Calculated properties

[HSE] zinc-blende ZnS [F-43m], Ge on S's site: luminescence band width at 300 K for capture of a hole by the defect with charge -1 = 0.38 eV
[DD-RSH-CAM] corundum-type Ga2O3, Mn in an interstitial position (Mn_i) (remark: a lower state may be missing; this method missed its lab check on levels): luminescence band width at 300 K for capture of a hole by the defect with charge +2 = 0.85 eV
[HSE] Zn4SeS3 [P-43m], interstitial Mo, an ordered alloy (remark: a lower state may be missing; this method missed its lab check on levels): luminescence band width at 300 K for capture of a hole by the defect with charge +1 = 0.31 eV
[HSE] ordered In0.25Al0.75As [P-43m], Pt in an interstitial position (Pt_i), ordered alloy (remark: a lower state may be missing; this method missed its lab check on levels): emission linewidth at 300 K for electron capture by the +1 charge state = 0.36 eV
[HSE] Mg3CdTe4 [P-43m], Mo on Cd's site, an ordered alloy: emission linewidth at 300 K for electron capture by the +1 charge state = 0.33 eV
[DD-RSH-CAM] ordered Hf0.5Zr0.5O2 [Cmmm], Mn in an interstitial position (Mn_i) (remark: a lower state may be missing; this method missed its lab check on levels): emission linewidth at 300 K for electron capture by the +3 charge state = 0.89 eV
[DD-RSH-CAM] Al7BN8 [Cm], Ni dopant on a B site (Ni_B), ordered alloy (remark: this method missed its lab check on levels): emission linewidth at 300 K for electron capture by the 0 charge state = 0.68 eV
[HSE] α-NbO2, Na in an interstitial position (Na_i) (remark: a lower state may be missing; this method missed its lab check on levels): luminescence band width at 300 K for capture of a hole by the defect with charge 0 = 0.41 eV
[HSE] ordered Ga0.25Al0.75P [P-43m], Pb dopant on an Al site (Pb_Al), ordered alloy (remark: a lower state may be missing; this method missed its lab check on levels): luminescence band width at 300 K for capture of a hole by the defect with charge 0 = 0.30 eV
[DD-RSH-CAM] alpha-As2Se3, I dopant on a Se site (I_Se), 4e position, CN = 2 (As), average neighbour distance 2.43 Å (remark: a charge may not be stable; this method missed its lab check on levels): luminescence band width at 300 K for capture of a hole by the defect with charge 0 = 0.36 eV
[HSE] cubic Sc2O3 [Ia-3], K in an interstitial position (K_i) (remark: the carriers may be the host's own; a lower state may be missing; this method missed its lab check on levels): luminescence band width at 300 K for capture of a hole by the defect with charge 0 = 0.70 eV
[HSE] rock-salt PbSe [Fm-3m], interstitial Ta (remark: a lower state may be missing; an unsure finite-size correction; this method missed its lab check on levels): luminescence band width at 300 K for capture of a hole by the defect with charge +4 = 0.19 eV